Simulation summary

r2SCAN+D4 gives Zn$_2$P$_2$S$_6$ (space group C2/m) an E$_{form}$ of -0.53 eV atom⁻¹.
r2SCAN predicts that SrBe$_2$N$_2$ (space group I4/mcm) has a mass per unit volume of 3.74 g/cm³, an energy relative to competing phases of -122 meV/atom and an atomisation energy per atom of 5.02 eV atom⁻¹.